Task: estimate the r2SCAN+U result for TlFeO2 (P212121).
Answer: density 7.35 g/cm³ and energy above competing phases 18 meV/atom

Task: estimate the r2SCAN+rVV10 result for AgCuZnAlSe4 (I-4).
Answer: density 5.31 g/cm³, energy above competing phases 47 meV/atom, cohesive energy 3.51 eV/atom and states at Fermi level 0.65 per eV per atom

Q: What does Boltzmann equation in PET-MAD, on a structure that the potential relaxed and DFT didn't give for MgAgP (F-43m) (temperature: 300)?
A: The mean lattice thermal conductivity at 300 K by the Boltzmann equation in a learned potential is 4.37 W/(m K), the lattice thermal conductivity in its best direction at 300 K by the Boltzmann equation in a learned potential is 4.37 W/(m K), the lattice thermal conductivity in its worst direction at 300 K by the Boltzmann equation in a learned potential is 4.37 W/(m K), the ratio of the best direction's lattice thermal conductivity to the worst's at 300 K by the Boltzmann equation in a learned potential is 1.00, the mean lattice thermal conductivity with one isotope of each element at 300 K by the Boltzmann equation in a learned potential is 4.40 W/(m K) and the mean width of the phonons, as a share of their frequency, at 300 K by the Boltzmann equation in a learned potential is 3.81 %.

Task: estimate the r2SCAN result for Li2Ba3Mg2Ga8N12 (Cm).
Answer: density 5.70 g/cm³ and cohesive energy 4.12 eV/atom